DFT results

Q: What does r²SCAN give for an In atom (with a share of the trapped electrons; neighbours O at 2.19, 2.20, 2.24, 2.28 and 2.63 Å; nearest metal Ga at 2.78 Å; 1.84 Å from the defect) at an O vacancy (charge 0; the missing O was bonded to 2 In and 1 Ga; nearest metals Ga at 1.4 Å, In at 1.8 Å, In at 2.3 Å, Zn at 2.7 Å and Zn at 3.4 Å) in amorphous InGaZnO_x (In/Ga/Zn molar ratio 4/2/3) (remark: a learned potential made the glass)?
A: The increase in s-electron count within the atomic sphere relative to the same atom without the defect is 0.12.

Q: What does optB88-vdW//r²SCAN+rVV10 give for the reaction [C4H9S]* + Hf(OtBu)4 → OtBu* + [C4H9S]Hf(OtBu)3 (Hf(OtBu)4 = tetrakis(tert-butoxo)hafnium) at a full inhibitor layer of butanethiol (bound by BuSH + OH* → C4H9S* + H2O; 3.3 per nm²) on a-HfO2 with a surface OH coverage of 6.7 per nm² (1.19 nm² supercell) (remark: not checked against measurements; one patch of a glass that a learned potential made; the separated products may be too high)?
A: The net reaction energy with reactants and products at infinite separation is 0.36 eV.

Q: What does r²SCAN+rVV10 give for Pbca HfO2 with 12.5% Mo on the cation sublattice and 6.25% of the cation sites left vacant for charge compensation (fully relaxed, single Hf26Mo4O64 SQS) (remark: not checked against measurements)?
A: The E − E_Pca2_1 is 7.3 meV per formula unit.

Task: estimate the detailed balance with unit sticking on r²SCAN+rVV10//rev-vdW-DF2 result for CH3I on Mo(111) (remark: the same calculation in rev-vdW-DF2 missed its lab check on binding energies).
Answer: log10(kd/s⁻¹) for desorption at 200 °C 1.3, log10(kd/s⁻¹) for desorption at 300 °C 3.6 and log10(kd/s⁻¹) for desorption at 400 °C 5.2

Q: What does scalar-relativistic CCSD(T) give for the bromine–indium neutral-atom pair in isolation (lowest electronic state found, relative to the separated-atom limit) (remark: not checked against measurements)?
A: The two-body interaction energy at 0.45 Å separation is 3475.7 eV, the two-body interaction energy at 0.5 Å separation is 2503.9 eV, the two-body interaction energy at 0.6 Å separation is 1412.6 eV, the two-body interaction energy at 0.7 Å separation is 852.7 eV, the two-body interaction energy at 0.8 Å separation is 522.8 eV and the two-body interaction energy at 0.9 Å separation is 319.1 eV.

Task: estimate the CCSD(T)//ωB97X-D3(BJ) result for the gas-phase ligand exchange AlF3 + Al(C2H5)3 → Al(C2H5)F2 + Al(C2H5)2F (remark: not checked against measurements).
Answer: ΔrH(298 K) -31.3 kJ mol⁻¹

Task: estimate the ωB97M-V/C-PCM//B3LYP-D4 result for the breaking of the Al-N bond in [Al(OH)3-NH2]⁻ (a model cluster for AlN under alkaline conditions) by H3PO4 in aqueous solution (with 3 extra explicit water molecules and 1 M etchant, route where the new group first attaches to the metal) (remark: this method missed its lab check; includes the metal's uptake of water; the metal may hold too few waters).
Answer: complexation free energy at 25 °C (reactant complex minus separated reactants) -93.8 kJ mol⁻¹, ΔG of TS1 for Al-O bond formation at 25 °C with respect to the separate reactants -87.1 kJ mol⁻¹, relative free energy of the pre-cleavage intermediate carrying a new non-aqua ligand on the metal (25 °C, sum of isolated reactants set to zero) -116.2 kJ mol⁻¹, Gibbs energy at 25 °C of the second transition state, where the aluminum–nitrogen bond breaks, referenced to infinitely separated reactants -104.9 kJ mol⁻¹ and G_rel of the product complex (25 °C, reference: infinitely separated reactants) -140.7 kJ mol⁻¹

Task: estimate the HSE06 on r²SCAN geometries (VASP) result for interstitial He at the double Shockley stacking fault (6,2) on (0001) in SiC (space group P63mc) (4H polytype, Zhdanov numbers counted towards the Si face, charge 0, relative to its lowest site in the bulk) (remark: not checked against measurements).
Answer: site energy at 0.3 Å from the fault center toward the anion face, next to 4 Si 0.559 eV

Task: estimate the r²SCAN result for an H-occupied O vacancy in amorphous Ga-Zn oxide with Ga:Zn = 1:5 (mean over sites, EF = E_CBM, vs. ½O2 and ½H2) (remark: a learned potential made the glass; not checked against measurements; some of its traps are shallow in r2SCAN, and may ionise in a larger cell).
Answer: E_f (q = -1) 4.66 eV

Task: estimate the LAK ΔSCF on r²SCAN geometries result for an O atom (bonded to 1 Al at 1.96 Å, 2 Hf at 2.12 to 2.16 Å and 1 Ti at 2.54 Å; 1.8 Å into the amorphous HfO2 from the electrode's outer plane) in a stack of a-HfO2 between two Ti3AlC(001) contacts (remark: atoms' shifts narrowly missed their lab check; one small model of the interface; the stack's own moments are left out; the oxide's binding energies are probably too high).
Answer: O 1s XPS peak position in binding energy (EF = 0, calibrated to one measured peak) 531.09 eV

Task: estimate the rev-vdW-DF2//r²SCAN+rVV10 result for O/Cu(111) with 6.1 O atoms nm⁻² adsorbed on the originally clean surface (0.66 nm² surface cell) (remark: r2SCAN+rVV10 missed its lab check on level shifts).
Answer: electron work function 6.51 eV and shift in work function (ΔΦ) caused by the surface modification 1.45 eV

Q: What does ωB97M-V/SMD//B3LYP-D4 give for the first intermediate of Y–O bond scission in YCl2(H2O)-OY(OH)2(H2O) (Y2O3 cluster model) by HCl in water (3 further explicit waters, etchant at 1 mol/L, its parts already together, a path on which the metal first binds the new group; at this point: with the bond whole and a new group other than water on the metal)?
A: The Wiberg bond index of the Y–O bond to the leaving group is 0.42, the IAO atomic charge at the Y centre is 1.09 e and the leaving-oxygen IAO charge is -0.82 e.

Task: estimate the PBEsol on rescaled r²SCAN geometries result for F trapped at a vacancy of Al in NiAl (space group Pm-3m) (F next to 2 Al, one Ni atom moved from its own site to a site of Al) (remark: not checked against measurements; the lone vacancy reconstructs, with one Ni atom moved from its own site to a site of Al).
Answer: Eb of interstitial F to the vacancy (no ZPE, Eb > 0 for attraction) 2.05 eV and trapping energy of interstitial fluorine at the vacancy (positive if trapping is favourable, including r2SCAN zero-point energy) 2.07 eV

Q: What does PBEsol ΔSCF on r²SCAN geometries give for the C-Na pair (C_{O}–Na_{i}) in alpha-quartz SiO2 (charge -1, atom: Na with 5 O at 2.14 to 2.61 Å and 1 Si at 2.74 Å, part of the defect) (remark: such values missed their lab check, which had only other elements)?
A: The Na 1s core-level shift with respect to the sodium interstitial in the +1 charge state is -2.54 eV.

Q: What does ωB97X-D3(BJ) give for gaseous MoO2Et⁺ (singlet, cation of: ethyldioxomolybdenum)?
A: The Hirshfeld atomic charge of Mo is 1.17 e, the Hirshfeld atomic charge of each O is -0.23 e and the Hirshfeld charge of the ethyl ligand is 0.29 e.

Q: What does r²SCAN give for NiSi (MnP-type), (011) twin boundary, Al on Ni site (most stable site, solute coverage of 1 atom per 0.66 nm²)?
A: The nearest Si neighbour distance from the Al solute is 2.49 Å, the nearest Ni neighbour distance from the Al solute is 2.50 Å, the q_Bader of the Al solute is 2.09 e and the Voronoi cell volume of the Al solute is 13.5 Å^3.